B₂NSb (Cmm2, no. 35) by PBE+D3 -> calculated energy gap 0.0 eV